Simulation summary

ScZrCo2 (space group Fm-3m) | GGA-PBEsol (remark: doubtful) | net magnetization: 0.25 μ_B/atom
CoLaO6Po(11-20) surface (space group P312, No. 149), 5.2 Å thick film | vdW-DF2 | net magnetization: 0.22 μ_B/atom
LaSi2SrZn2, thin film exposing the (11-20) face, around 8 Å in thickness, indices relative to the ordered structure's axes, outermost La exchanged for Gd | r²SCAN | net magnetization: 0.74 μ_B/atom
double perovskite Ca2FeO6Os | PBEsol+U | net magnetization: 0.71 μ_B/atom
Co8NbTi6V (space group I4/mmm, No. 139) | v2-sregTM | net magnetization: 0.58 μ_B/atom
Co5Ni6Pt (space group Pm, No. 6) | r²SCAN | net magnetization: 1.17 μ_B/atom
Co5Mn6Pt(001) surface (space group Immm, No. 71), 6.1 Å thick film | GGA-PBEsol | net magnetization: 2.03 μ_B/atom
I6Rb2Re (space group Fm-3m, No. 225) | TASK (remark: not the ground state) | net magnetization: 0.33 μ_B/atom
Li2IrCl6 (space group R-3), sheet, 1 layer | r2SCAN+rVV10 | net magnetization: 0.11 μ_B/atom
CrS8Sb3 (space group R-3m, No. 166), 2D slab, 2-layer-thick film | rev-vdW-DF2 | net magnetization: 0.12 μ_B/atom
Co2Pd12Rh (space group C2/m, No. 12) | HSE (remark: doubtful: the cells may be in different spin or electronic states, so their differences needn't come from the stated change) | net magnetization: 0.67 μ_B/atom
NiPt6Zn2(010) surface (space group Fmmm, No. 69), 11.2 Å thick film | r²SCAN | net magnetization: 0.21 μ_B/atom
CsInVCl6 (space group P312), (11-20) surface, 9.8 Å film | HISS (remark: not the ground state; doubtful: the result may owe much to the strain of another method's geometry) | net magnetization: 0.33 μ_B/atom
Mn3PtS8 (space group R-3m), sheet, 1 layer | HISS | net magnetization: 0.75 μ_B/atom
AlMn (space group Pm-3m, No. 221) | r²SCAN | net magnetization: 1.60 μ_B/atom
B3W4, thin film exposing the (010) face, approximately 8 Å thick, with Cr on the outermost W sites | GGA-PBEsol | net magnetization: 0.37 μ_B/atom
Fe2Ir3Zn(101) surface (space group P4/mmm, No. 123), 10.4 Å thick film | GGA-PBEsol | net magnetization: 0.77 μ_B/atom
Fe3Ge(111) surface (space group Pm-3m, No. 221), 4.2 Å thick film | GGA-PBEsol | net magnetization: 1.70 μ_B/atom
Co4Ni3(0001) surface (space group P63/m, No. 176), 4.0 Å thick film | GGA-PBEsol | net magnetization: 1.31 μ_B/atom
Co2O7V2(010) surface (space group C2/m, No. 12), 8.5 Å thick film | r2SCAN+rVV10 | net magnetization: 0.55 μ_B/atom
FeRuScZr(110) surface (space group F-43m, No. 216), 4.5 Å thick film | HSE03 | net magnetization: 0.47 μ_B/atom
Co4FeNi8(001) surface (space group C2/m, No. 12), 10.1 Å thick film | PBEsol+SOC | net magnetization: 1.15 μ_B/atom
Co3Ni6Pd(010) surface (space group P21/m, No. 11), 3.5 Å thick film | r²SCAN | net magnetization: 1.13 μ_B/atom
CrIr3(311) surface (space group Pm-3m, No. 221), 5.7 Å thick film | r²SCAN | net magnetization: 0.58 μ_B/atom
CoIr3Ru3(11-20) surface (space group R3m, No. 160), 5.3 Å thick film | r²SCAN (remark: doubtful) | net magnetization: 0.22 μ_B/atom
MnFeAl2 (space group Cmcm), (110) surface, 8.1 Å film | GGA-PBEsol | net magnetization: 0.91 μ_B/atom
Co3Fe4NiPt4 (space group Imm2, No. 44) | GAM | net magnetization: 1.66 μ_B/atom
Al5Cu4Rh, thin film exposing the (110) face, ~9 Å slab cut parallel to {310} of the cubic parent structure, with Co occupying the outermost Cu sites | AM05 (remark: doubtful) | net magnetization: 0.00 μ_B/atom
CrPd6Ru2 (space group Immm, No. 71) | GGA-PBEsol (remark: doubtful) | net magnetization: 0.04 μ_B/atom
Al2CeGe2(11-20) surface (space group P-3m1, No. 164), 8.5 Å thick film | MS-PBEl (remark: doubtful) | net magnetization: 0.30 μ_B/atom
MnPPd(100) surface (space group P4/nmm, No. 129), 5.4 Å thick film | HSE12s | net magnetization: 1.33 μ_B/atom
RuCo3 (space group P-6m2), (11-20) surface, 3.8 Å film | GGA-PBEsol | net magnetization: 1.33 μ_B/atom